[RPBE//rev-vdW-DF2] acac* + HCOOH* → Hacac* + HCOO* on Mo(321), Hacac: acetylacetone (enol), acac: acetylacetonate (remark: the barrier may be too low, as DFT didn't follow the whole path): transition-state energy relative to the separately adsorbed reactants = 1.74 eV
[RPBE//rev-vdW-DF2] the reaction RuCp2* + O* → Ru(cyclo[CCHCHCHCH])(Cp)* + OH* on Ru(0001) precovered with 10.1 O per nm², 1.59 nm² cell (remark: includes a transfer of charge that depends on the cell, and is probably overstated): transition-state energy relative to the separately adsorbed reactants = 2.45 eV
[rev-vdW-DF2] surface reaction between Al(CH3)3F* and RhF5* giving Al(CH3)2F* and Rh(CH3)F5* on rhodium (111) (remark: this method missed its lab check; a bond is so stretched that an adsorbate may be little more than its pieces; a pose with a barely broken bond is lower; only an estimate, as no saddle converged; further bonds break past the saddle): transition-state energy relative to the separately adsorbed reactants = 0.50 eV
[rev-vdW-DF2] surface reaction WO2Cl2(ads) + SiH3(ads) → WO2Cl(ads) + SiH3Cl(ads) on Si-terminated tetragonal WSi2(112) (remark: this method missed its lab check): transition-state energy relative to the separately adsorbed reactants = 1.15 eV
[rev-vdW-DF2] reaction Ir(CH2CHCHCH2)(Cp)* + H* → Ir(CH2CHCHCH2)* + CpH* on Ir(211) (remark: this method missed its lab check; the barrier may be far too high, as the path may not begin at the reactant's lowest pose; DFT didn't follow the whole path): transition-state energy relative to the separately adsorbed reactants = 2.40 eV
[r²SCAN+rVV10//rev-vdW-DF2] reaction Co(EtCp)* + H* → Co* + EtCpH* on Si-terminated CoSi2(111), EtCpH: 1-ethylcyclopentadiene (remark: the same calculation in rev-vdW-DF2 missed its lab check; the saddle is only one stage's, and another may be higher; DFT didn't follow the whole path; the saddle is mainly another motion than the bond's breaking): transition-state energy relative to the separately adsorbed reactants = 2.34 eV
[r²SCAN+rVV10//rev-vdW-DF2] Si2H6* + Cl* → SiH3SiH2* + HCl* on Si-terminated NbSi2(10-12) (remark: the same calculation in rev-vdW-DF2 missed its lab check): transition-state energy relative to the separately adsorbed reactants = 1.38 eV
[optB88-vdW//rev-vdW-DF2] *CH3C(CH)N + *O → *CH3C(C)N + *OH on Co(0001) (remark: the same calculation in rev-vdW-DF2 missed its lab check): transition-state energy relative to the separately adsorbed reactants = 1.28 eV
[r²SCAN+rVV10//rev-vdW-DF2] reaction Mo(OH)* + H* → Mo* + H2O* on Mo/Si-terminated tetragonal MoSi2(110) (remark: the same calculation in rev-vdW-DF2 missed its lab check; the saddle is only one stage's, and another may be higher; DFT didn't follow the whole path): transition-state energy relative to the separately adsorbed reactants = 1.55 eV
[RPBE//rev-vdW-DF2] the reaction Ta((CH3)3CN)(N(CH3)2)3* + H* → Ta((CH3)3CN)(N(CH3)2)2* + HN(CH3)2* on Si-terminated TaSi2(10-12) (remark: the saddle is only one stage's, and another may be higher; DFT didn't follow the whole path): transition-state energy relative to the separately adsorbed reactants = 1.16 eV
[rev-vdW-DF2] the reaction MoNCl4* + H* → MoNCl3* + HCl* on Mo/N-terminated β-Mo2N(001) (remark: this method missed its lab check; the saddle is only one stage's, and another may be higher; DFT didn't follow the whole path; the saddle is mainly another motion than the bond's breaking): transition-state energy relative to the separately adsorbed reactants = 2.48 eV